First-principles data

HSE06 on r2SCAN geometries run on InGaZnO4 with an amorphous structure, In atom (bonded to 4 O and 1 H; to 5 O without the defect; 1.91 Å from the defect) at an O vacancy holding one H (charge +1; as H on metal; the missing O was bonded to 1 In, 2 Ga and 1 Zn; nearest metals Zn at 2.0 Å, Ga at 2.2 Å, In at 2.3 Å, Zn at 3.3 Å and Ga at 3.4 Å) (remark: such values missed their lab check, which had only other elements; a learned potential made the glass; includes a lasting rearrangement of the glass) finished: C_Q (e²qQ/h) of ¹¹⁵In = 138 MHz
r2SCAN with semicore states run on amorphous In-Zn oxide (In:Zn = 5:1), In atom (bonded to 6 O at 2.14 to 2.29 Å), defect-free, quenched sample 1 (remark: such values missed their lab check, which had only other elements; a learned potential made the glass) finished: C_Q (e²qQ/h) of ¹¹⁵In = 241 MHz
HSE06 on r2SCAN geometries run on amorphous In-Ga-Zn oxide (In:Ga:Zn = 10:1:1), In atom (bonded to 6 O; 3.74 Å from the defect) at interstitial H (charge -1; as H on metal; nearest metals In at 1.9 Å, In at 2.3 Å, In at 2.9 Å, Ga at 3.1 Å and Ga at 3.4 Å) (remark: such values missed their lab check, which had only other elements; a learned potential made the glass; usually not the lowest form at this charge) finished: C_Q (e²qQ/h) of ¹¹⁵In = 209 MHz
r²SCAN run on amorphous oxide with a metal composition of In:Ga:Zn = 2:1:1, In atom (neighbours O at 2.05, 2.13, 2.19, 2.24 and 2.36 Å; H at 1.91 Å; nearest metal Ga at 3.06 Å; 1.91 Å from the defect) at an O vacancy holding two H (charge 0; as two H on metals; the missing O was bonded to 3 In and 1 Zn; nearest metals In at 2.0 Å, In at 2.2 Å, In at 2.3 Å, Zn at 3.1 Å and Ga at 3.6 Å) (remark: such values missed their lab check, which had only other elements; a learned potential made the glass) finished: C_Q (e²qQ/h) of ¹¹⁵In = 237 MHz, electric field gradient asymmetry parameter = 0.81
LAK on r2SCAN geometries run on amorphous oxide with a metal composition of In:Ga:Zn = 2:2:1, In atom (with a share of the trapped electrons; neighbours O at 2.06, 2.13 and 2.32 Å; nearest metal In at 2.83 Å; 2.84 Å from the defect) at interstitial H (charge -1; as a hydroxyl; nearest metals Ga at 2.4 Å, Zn at 2.4 Å, Ga at 2.6 Å, In at 2.8 Å and Zn at 2.9 Å) (remark: such values missed their lab check, which had only other elements; a learned potential made the glass; it may ionize in a larger cell; metals trap two of the electrons, and in HSE06 such forms are almost never as stable as charge +1) finished: C_Q (e²qQ/h) of ¹¹⁵In = -362 MHz, electric field gradient asymmetry parameter = 0.79
LAK on r2SCAN geometries run on amorphous oxide with a metal composition of In:Ga:Zn = 3:1:2, In atom (bonded to 5 O at 2.02 to 2.24 Å), pristine, quenched model 4 (remark: such values missed their lab check, which had only other elements; a learned potential made the glass) finished: C_Q (e²qQ/h) of ¹¹⁵In = -104 MHz
HSE06 on r2SCAN geometries run on amorphous oxide with a metal composition of In:Ga:Zn = 2:1:3, In atom (bonded to 5 O; 3.14 Å from the defect) at an O vacancy (charge +2; the missing O was bonded to 2 In and 2 Zn; nearest metals Zn at 2.5 Å, Zn at 2.5 Å, In at 2.5 Å, In at 3.0 Å and Zn at 3.1 Å) (remark: such values missed their lab check, which had only other elements; a learned potential made the glass) finished: C_Q (e²qQ/h) of ¹¹⁵In = 224 MHz
LAK on r2SCAN geometries run on amorphous In-Zn oxide (In:Zn = 1:2), In atom (bonded to 4 O and 1 H; to 5 O without the defect; 1.93 Å from the defect) at an O vacancy holding two H (charge 0; as two H on metals; the missing O was bonded to 2 In and 2 Zn; nearest metals Zn at 1.9 Å, In at 2.1 Å, In at 2.2 Å, Zn at 3.0 Å and Zn at 3.3 Å) (remark: such values missed their lab check, which had only other elements; a learned potential made the glass) finished: C_Q (e²qQ/h) of ¹¹⁵In = 278 MHz
HSE06 on r2SCAN geometries run on amorphous oxide with a metal composition of In:Ga:Zn = 4:2:3, In atom (with a share of the trapped electrons; neighbours O at 2.04, 2.13, 2.21 and 2.25 Å; nearest metal In at 2.81 Å; 2.24 Å from the defect) at an O vacancy (charge 0; the missing O was bonded to 4 In; nearest metals In at 2.2 Å, In at 2.2 Å, In at 2.4 Å, In at 2.4 Å and In at 3.1 Å) (remark: such values missed their lab check, which had only other elements; a learned potential made the glass) finished: C_Q (e²qQ/h) of ¹¹⁵In = -153 MHz, electric field gradient asymmetry parameter = 0.69
r²SCAN run on amorphous oxide with a metal composition of In:Ga:Zn = 1:1:2, In atom (bonded to 6 O at 2.11 to 2.37 Å), pristine, quenched model 4 (remark: such values missed their lab check, which had only other elements; a learned potential made the glass; the sign means little, as η is near 1) finished: C_Q (e²qQ/h) of ¹¹⁵In = -157 MHz, electric field gradient asymmetry parameter = 0.95
r²SCAN run on amorphous In-Ga-Zn oxide (In:Ga:Zn = 1:2:1), In atom (bonded to 5 O; 3.74 Å from the defect) at an O vacancy holding one H (charge -1; as H on metal; the missing O was bonded to 1 Ga and 3 Zn; nearest metals Zn at 1.7 Å, Zn at 1.8 Å, Zn at 2.3 Å, Ga at 2.8 Å and In at 3.5 Å) (remark: such values missed their lab check, which had only other elements; a learned potential made the glass; metals trap two of the electrons, and in HSE06 such forms are almost never as stable as charge +1) finished: C_Q (e²qQ/h) of ¹¹⁵In = -152 MHz, electric field gradient asymmetry parameter = 0.58
LAK on r2SCAN geometries run on amorphous oxide with a metal composition of In:Ga:Zn = 5:1:3, In atom (with a share of the trapped electrons; neighbours O at 2.11, 2.14, 2.16 and 2.16 Å; nearest metal In at 2.80 Å; 5.32 Å from the defect) at interstitial H (charge -1; as a hydroxyl; nearest metals Ga at 2.4 Å, Ga at 2.6 Å, Zn at 2.6 Å, In at 2.7 Å and In at 2.8 Å) (remark: such values missed their lab check, which had only other elements; a learned potential made the glass; it may ionize in a larger cell; metals trap two of the electrons, and in HSE06 such forms are almost never as stable as charge +1; includes a lasting rearrangement of the glass) finished: C_Q (e²qQ/h) of ¹¹⁵In = 217 MHz, electric field gradient asymmetry parameter = 0.20
HSE06 on r2SCAN geometries run on amorphous oxide with a metal composition of In:Ga:Zn = 4:1:1, In atom (bonded to 6 O; 3.54 Å from the defect) at an O vacancy holding one H (charge +1; as H on metal; the missing O was bonded to 2 In and 1 Ga; nearest metals In at 2.0 Å, In at 2.2 Å, Ga at 2.9 Å, In at 3.3 Å and In at 3.9 Å) (remark: such values missed their lab check, which had only other elements; a learned potential made the glass; includes a lasting rearrangement of the glass; the sign means little, as η is near 1) finished: C_Q (e²qQ/h) of ¹¹⁵In = 230 MHz
LAK on r2SCAN geometries run on In2O3 with an amorphous structure, In atom (bonded to 6 O; 2.95 Å from the defect) at interstitial H (charge +1; as a hydroxyl; nearest metals In at 2.5 Å, In at 2.6 Å, In at 2.9 Å, In at 3.1 Å and In at 3.3 Å) (remark: such values missed their lab check, which had only other elements; a learned potential made the glass; the structure isn't a minimum in HSE06) finished: C_Q (e²qQ/h) of ¹¹⁵In = -140 MHz
LAK on r2SCAN geometries run on indium zinc oxide (amorphous, 1 In per 1 Zn), In atom (bonded to 5 O at 2.07 to 2.18 Å), pristine, quenched model 1 (remark: such values missed their lab check, which had only other elements; a learned potential made the glass) finished: C_Q (e²qQ/h) of ¹¹⁵In = 88 MHz
r²SCAN run on indium zinc oxide (amorphous, 2 In per 1 Zn), In atom (bonded to 5 O; to 6 O without the defect; 3.35 Å from the defect) at interstitial H (charge -1; as a hydroxyl; nearest metals In at 2.5 Å, In at 2.8 Å, In at 2.8 Å, In at 3.1 Å and In at 3.4 Å) (remark: such values missed their lab check, which had only other elements; a learned potential made the glass; metals trap two of the electrons, and in HSE06 such forms are almost never as stable as charge +1; includes a lasting rearrangement of the glass) finished: C_Q (e²qQ/h) of ¹¹⁵In = 227 MHz, electric field gradient asymmetry parameter = 0.07
HSE06 on r2SCAN geometries run on amorphous oxide with a metal composition of In:Ga:Zn = 2:3:1, In atom (bonded to 6 O; 3.64 Å from the defect) at an O vacancy holding one H (charge -1; as H on metal; the missing O was bonded to 1 In, 2 Ga and 1 Zn; nearest metals Zn at 1.5 Å, Ga at 1.8 Å, Ga at 2.1 Å, Zn at 2.6 Å and In at 3.6 Å) (remark: such values missed their lab check, which had only other elements; a learned potential made the glass; metals trap two of the electrons, and in HSE06 such forms are almost never as stable as charge +1) finished: C_Q (e²qQ/h) of ¹¹⁵In = -172 MHz
HSE06 on r2SCAN geometries run on indium gallium oxide (amorphous, 3 In per 1 Ga), In atom (neighbours O at 2.03, 2.08, 2.11, 2.12 and 2.31 Å; nearest metal In at 3.19 Å; 2.42 Å from the defect) at an O vacancy (charge +2; the missing O was bonded to 4 In; nearest metals In at 2.4 Å, In at 2.5 Å, In at 2.6 Å, In at 3.1 Å and In at 3.2 Å) (remark: such values missed their lab check, which had only other elements; a learned potential made the glass; includes a lasting rearrangement of the glass) finished: C_Q (e²qQ/h) of ¹¹⁵In = 243 MHz, electric field gradient asymmetry parameter = 0.10
LAK on r2SCAN geometries run on indium gallium oxide (amorphous, 1 In per 1 Ga), In atom (bonded to 5 O; 3.65 Å from the defect) at an O vacancy (charge +2; the missing O was bonded to 1 In and 2 Ga; nearest metals In at 2.1 Å, Ga at 2.2 Å, Ga at 2.3 Å, Ga at 2.7 Å and Ga at 3.2 Å) (remark: such values missed their lab check, which had only other elements; a learned potential made the glass; includes a lasting rearrangement of the glass) finished: C_Q (e²qQ/h) of ¹¹⁵In = 144 MHz
r²SCAN run on amorphous oxide with a metal composition of In:Ga:Zn = 2:1:2, In atom (bonded to 6 O; 3.64 Å from the defect) at interstitial H (charge -1; as H on metal; nearest metals In at 1.8 Å, Zn at 1.8 Å, In at 3.0 Å, Zn at 3.1 Å and Zn at 3.2 Å) (remark: such values missed their lab check, which had only other elements; a learned potential made the glass; usually not the lowest form at this charge) finished: C_Q (e²qQ/h) of ¹¹⁵In = 186 MHz, electric field gradient asymmetry parameter = 0.77